Computed values

With DFT-LDA, we obtain for a neutral In-on-S antisite in In2SeS [P-3m1] (under -1.5% of biaxial strain in the (0001) plane, 32-atom cell) (remark: doubtful) a total magnetic moment per cell of 0.000 Bohr magnetons and a maximum local spin moment of 0.000 Bohr magnetons.
Calculations on a neutral P vacancy (site 2 of 2) in Al4P2AsSb [P1] (32-atom cell) with GGA-PBE yield a total magnetic moment per cell of 0.971 Bohr magnetons and a maximum local spin moment of 0.074 Bohr magnetons.
Calculations on Te substituting for Br in Cs2IBr [P4/mmm] (1 in 8) with DFT-LDA yield a total magnetic moment per cell of 1 Bohr magnetons and a maximum local spin moment of 0.713 Bohr magnetons.
With PBE+D3(BJ), we obtain for I substituting for Te (site 1 of 4) in WMo3Se4Te4 [P3m1] (1 in 12) (remark: doubtful) a total magnetic moment per cell of 0.229 Bohr magnetons and a maximum local spin moment of 0.044 Bohr magnetons.